Computed values

formula  symmetry  theory  remark  result
CdK2S4Th  P2/m  DFT-PBEsol  -  ε∞ (isotropic average) 5.256; mean long-wavelength refractive index 2.293
Ir5Ni  P4/mmm  PBEsol+SOC  -  DOS within ~0.2 eV of EF 1.058 states/eV per atom
Cs2Sn2BrCl5  Cm  DFT-r2SCAN  -  electron effective mass 0.93 m_e
BrMgO  C2/m  r2SCAN+D3(BJ)  without LO-TO splitting  highest Γ-point phonon frequency 924 1/cm